Computed values

HSE06 gives CsClF2 [#166] a formation energy of -1.7 eV per atom. PBEsol gives ZnPt2Li2Ge2 [#25] a density of 9.72 g cm⁻³ and a density of states at the Fermi level of 0.36 per eV per atom. r2SCAN predicts that Cs2SiTe3 [#12] has a formation energy of -0.9 eV per atom. r2SCAN gives MgAlSi [Pnma] a highest Γ-point phonon frequency without LO–TO splitting of 360 cm^-1, a lowest optic-mode frequency ω_opt,min of 126 cm^-1 and an RMS phonon frequency of 235 cm^-1.